Simulation summary

amorphous multicomponent oxide with In, Ga and Zn cations in a mole ratio of 1:3:6, O atom (bonded to 5 Zn at 1.87 to 2.22 Å), defect-free, quenched sample 7 / HSE06 on r2SCAN geometries (remark: such values missed their lab check; a learned potential made the glass) / quadrupole coupling C_Q of ¹⁷O: 3.62 MHz
V_O near the m-ZrO2(001)/a-SiO2 interface, 0.5 Å into the monoclinic ZrO2 from interface 2, at a site bonded to 1 Si + 2 Zr / r2SCAN meta-GGA (remark: one site in one model; a nearby site is lower; a lower state of another sort isn't counted; the same calculation in HSE06 missed its lab check) / effective correlation energy U (charge +1): -1.10 eV
amorphous CaMgSi2O6, reaction Si-O + NH3 → Si-NH2 + H-O of one molecule with one Si-O bond, at one 1.6 Å bond picked as typical, with the attacked Si bonded to 4 O, and the leaving O to 1 Si, 1 Mg and 1 Ca at angles of 118° and 144° to the bond / PBE0-D3(BJ) on r2SCAN+rVV10 geometries (remark: a learned potential made the glass; leaves out any barrier to the bond's final parting) / calculated gap of the cell at Γ (at the transition state): 5.75 eV
a free-standing (101) film of 8 cation layers cut from polar orthorhombic (Pca21) Hf0.5Zr0.5O2, polar axis c, Hf and Zr in alternate planes, with 4 H2O taken up on each face and 1 × (H⁺ taken off on the positive face and H⁺ added on the negative face) per 37 Å² cell / PBEsol on r2SCAN+rVV10 geometries (remark: not checked against measurements; the bare film is only metastable) / energy change from the bare film (per cell, taking up H2O, negative if favorable): -11.127 eV
Ru GB diffusion, Σ5 (001) twist boundary in fcc Rh / r2SCAN meta-GGA (remark: this method missed its lab check) / energy of the substitutional Ru above the most stable state of Ru there: 0.00 eV / energy of the pair of substitutional Ru and a vacancy on Rh sites above the most stable state of Ru there: 1.33 eV / energy of the Ru interstitial or interstitialcy above the most stable state of Ru there: 1.70 eV
reaction MoF5* + H* → MoF4* + HF* on Si-terminated tetragonal MoSi2(112) precovered with 7.3 H per nm², 1.24 nm² cell / optB88-vdW//rev-vdW-DF2 (remark: the same calculation in rev-vdW-DF2 missed its lab check on clean surfaces' barriers; the surface itself rearranges; the layer rearranges into a higher form than its reference, and a lower one may exist; the path may rise further; only an estimate, as no saddle converged; further bonds break past the saddle) / activation barrier from the separately adsorbed reactants: 1.91 eV
a-InGaZnO4 obtained at a quenching rate of 3 K ps⁻¹, O atom (bonded to 2 In and 1 Ga at 1.81 to 2.10 Å), defect-free, quenched sample 6 / r2SCAN meta-GGA (remark: such values missed their lab check; a learned potential made the glass) / quadrupole coupling C_Q of ¹⁷O: 5.94 MHz / field-gradient asymmetry η: 0.18
Ni3Si (Pm-3m), dissolved Cr, rich limits set by the pure elements or spontaneous vacancies, ignoring other compounds / r2SCAN meta-GGA (remark: not checked against measurements) / equilibrium activation energy of diffusion as an interstitial, from its most stable site (Ni-rich): 4.90 eV / equilibrium activation energy of diffusion as an interstitial, from its most stable site (Si-rich): 5.17 eV
a (001) superlattice of anatase TiO2 and SiO2, 5 and 1 cation planes in turn, stress-free, space group I-4m2 / DFT (PBEsol) (remark: not checked against measurements; functionals give different space groups) / lowest zone-center optical phonon (36-atom cell, no LO-TO splitting): 35 cm-1 / highest zone-center optical phonon (36-atom cell, no LO-TO splitting): 836 cm-1
bare Ge(100) p(2×2) surface with tilted dimers, surface Ge atom (bonded to 3 Ge, and to C of the adsorbate; 0.4 Å below the adsorbate-free surface's top heavy atom) beside the adsorbed product of the step AlMe2(OiPr) → AlMe(OiPr)* + Me*, coverage 0.78 per nm² / HSE06 ΔSCF on r2SCAN+rVV10 geometries (remark: its lab check passed, but had no case like this; a 3p hole stands in for the 3d one; the product may have lower forms) / core-level Ge 3d5/2 binding energy (from the vacuum level of the adsorbate-free surface, calibrated to one measured line): 33.86 eV / core-level Ge 3d5/2 binding-energy shift (relative to the substrate's own line): 0.04 eV
Si–Si bond cleavage in Si(SiH3)2F-SiH3 (a cluster model of silicon) via acid hydrolysis with aqueous H3O⁺, 3 further explicit waters, etchant at 1 mol/L, associative path / LC-ωPBE-D3(BJ)/SMD//B3LYP-D4 (remark: this method missed its lab check; probably too high, as the hydronium must stay beside the bond) / Gibbs energy barrier at 25 °C (largest rise from the reactants or any minimum reached first): 177.4 kJ/mol / log10 of the Eyring rate per bond in s⁻¹ (25 °C, 1 mol/L of etchant): -18.3
a-Ga2O3, Ga atom (neighbours O at 1.85, 1.87 and 1.87 Å; H at 1.60 Å; nearest metal Ga at 3.08 Å; 1.6 Å from the defect) at an O vacancy holding two H (charge 0; as two H on metals; the missing O was bonded to 3 Ga; nearest metals Ga at 1.7 Å, Ga at 2.1 Å, Ga at 2.9 Å, Ga at 3.2 Å and Ga at 3.5 Å) / LAK ΔSCF on r2SCAN geometries (remark: not checked against measurements; a learned potential made the glass) / core-level Ga 2p binding-energy shift (relative to its element's mean in the defect-free film): 0.44 eV